Q: What does SevenNet-l3i5 (machine-learned potential) give for ScTiCu$_{2}$ [Pmma] (remark: doubtful)?
A: The formation energy from the elements is -0.18 eV/atom.

Q: What does MACE-MPA-0 (machine-learned potential) give for Zr6RhNi [Pm-3]?
A: The bulk elastic modulus is 109 GPa.

Q: What does r2SCAN give for Ga4PNAs2 [Pm]?
A: The average bond length from N to its 4 closest atoms is 2.070 Å and the average bond length from P to its 4 closest atoms is 2.323 Å.

Task: estimate the MACE-MPA-0+D3(BJ) (machine-learned potential) result for monoclinic As2Se3 [P21/c] (remark: doubtful: it relaxed to a cell whose proportions differ from the given one's by over 8%; without LO-TO splitting).
Answer: highest phonon wavenumber at q = 0 (without LO–TO splitting) 254 1/cm

Q: What does r2SCAN give for CaMgAu$_{2}$ [P4/mmm] (shear strain of +2.4% between the [100] and [001] directions) (remark: without LO-TO splitting)?
A: The highest phonon wavenumber at q = 0 (without LO–TO splitting) is 243 1/cm.

Q: What does r2SCAN give for KRbAl$_{2}$O$_{4}$ [I$\bar{4}$]?
A: The m$_{h}$* (harmonic average over directions) is 1.962 mₑ, the highest Gamma-point phonon wavenumber of the calculated cell is 876.6 1/cm and the ΔH$_{mix}$ relative to RbAlO$_{2}$ (I$\bar{4}$2d) and KAlO$_{2}$ (I$\bar{4}$2d) is 5.668 meV/atom.

Task: estimate the PBEsol result for HfZrGe [P4/nmm].
Answer: formation energy from the elements -0.65 eV/atom

Task: estimate the LDA result for TaPd$_{3}$ [I4/mmm] (using the TaNi$_{3}$ cell parameters).
Answer: density of electronic states g(E) within roughly 0.2 eV on either side of the Fermi level 0.289 states/eV per atom and mean Fermi velocity ⟨v$_{F}$⟩ 6.289 10⁵ m/s

Task: estimate the r²SCAN-L result for Pb$_{4}$HgSe$_{2}$Te$_{3}$ [R3m].
Answer: formation energy from the elements -0.45 eV/atom

Task: estimate the rVV10 result for TaMoS3Te [P3m1].
Answer: cell volume per atom 21.0 A^3/atom

Task: estimate the PBEsol result for CsGeSbCl$_{6}$ [P312].
Answer: cell volume per atom 34.9 A^3/atom

Q: What does r²SCAN+D3(BJ)+SOC give for CdI2-type vanadium diiodide?
A: The magnetic moment per atom is 1.00 μB per atom.

Task: estimate the r2SCAN result for Na$_{3}$In$_{2}$GaO$_{6}$ [P$\bar{3}$1m] (under uniaxial strain of +2% in the [0001] direction, other dimensions fixed) (remark: without LO-TO splitting).
Answer: highest phonon wavenumber at q = 0 (without LO–TO splitting) 523 1/cm

In the lab, S (orthorhombic, Fddd) shows a band gap of 2.6 eV.
Q: What does evGW@r²SCAN give for sulfur [C222$_{1}$]?
A: The computed electronic band gap is 3.63 eV.

Q: What does r²SCAN+rVV10 give for Y$_{4}$RuNi [I422]?
A: The cell volume per atom is 23.8 A^3/atom.

Q: What does r²SCAN+SOC give for KIrS2 [P-3m1]?
A: The formation energy from the elements is -0.89 eV/atom.

Task: estimate the PBEsol result for Ga$_{2}$Al$_{3}$N$_{3}$As$_{2}$ [Imm2].
Answer: lowest Γ-point phonon frequency excluding acoustic modes (imaginary reported as negative) 85.04 1/cm

Q: What does WC give for D022 vanadium trialuminide?
A: The density of electronic states g(E) within roughly 0.4 eV on either side of the Fermi level is 0.288 states/eV per atom.

Q: What does HSE06 give for MoGaB4 [P6/mmm] (remark: doubtful: it includes the strain energy of another functional's geometry)?
A: The formation energy from the elements is 0.05 eV/atom.

Task: estimate the r²SCAN+rVV10 result for TiSeTe [P3m1] (using the MnSeTe cell parameters) (remark: without LO-TO splitting).
Answer: highest phonon wavenumber at q = 0 (without LO–TO splitting) 288 1/cm

Q: What does LDA give for PbSnSe2 [Cm]?
A: The cell volume per atom is 27.8 A^3/atom.

Q: What does DSH+SOC give for PbBr$_{3}$ [C2/m] (shear strain of +2.25% between the [100] and [010] directions)?
A: The computed smallest direct gap is 3.284 eV.

Q: What does MACE-MPA-0 (machine-learned potential) give for La$_{2}$AgCuSi$_{2}$ [P$\bar{6}$m2]?
A: The formation energy from the elements is -0.59 eV/atom.

Task: estimate the r2SCAN result for CoBiTe [Pmn2$_{1}$].
Answer: formation energy from the elements -0.05 eV/atom

Q: What does rVV10 give for InHSe [P$\bar{1}$]?
A: The lowest Γ-point phonon frequency excluding acoustic modes (imaginary reported as negative) is 36.80 1/cm.

Q: What does SevenNet-l3i5 (machine-learned potential) give for W$_{2}$Nb$_{2}$Ge$_{3}$Si$_{5}$ [P4mm]?
A: The formation energy from the elements is -0.28 eV/atom.

Q: What does PBEsol give for AuGaSe$_{2}$ [I$\bar{4}$2d]?
A: The cell volume per atom is 24.2 A^3/atom.

Q: What does PBEsol+D3(BJ) give for CsLiSe [P$\bar{6}$m2]?
A: The lowest Γ-point phonon frequency excluding acoustic modes (imaginary reported as negative) is 85.91 1/cm.

Q: What does PET-MAD-S 1.6 (machine-learned potential) give for IrIn$_{2}$ [P$\bar{6}$2m] (remark: without LO-TO splitting)?
A: The highest phonon wavenumber at q = 0 (without LO–TO splitting) is 193 1/cm.

Task: estimate the r2SCAN result for In5AlN3P3 [P3m1] (+1.8% shear strain between [0001] and [1-100]).
Answer: avg. NN distance r$_{NN}$ 2.220 Å, shortest N–X distance (X in the first shell) 1.880 Å and d$_{max}$ from N to its first coordination shell 2.273 Å

As measured, Sc2O3 (Ia-3) has a band gap of 6.0 eV (approximate).
Q: What does OFR2 give for scandium oxide [R$\bar{3}$c]?
A: The computed electronic band gap is 4.33 eV.

Task: estimate the r2SCAN result for In$_{2}$Al$_{3}$As$_{5}$ [Imm2].
Answer: m$_{h}$* (harmonic average over directions) 0.210 mₑ